First-principles data

[DFT-PBEsol] Nb2CN in P3m1, no. 156: density of states within about 0.4 eV of the Fermi level = 0.373 states/eV per atom
[MACE-MPA-0 (machine-learned potential)] NiPt3Si8 in Pm-3m, no. 221: volume = 15.7 Å³/atom
[r²SCAN+D3(BJ)] InGaS3 in P61, no. 169, Ir at the In position, 1 in every 6 substituted: substitution energy = 2.46 eV
[DFT-PBEsol] Al5PAs4 in Imm2, no. 44: transverse speed of sound in a polycrystal = 3.432 km/s, elastic Debye temperature = 403.4 K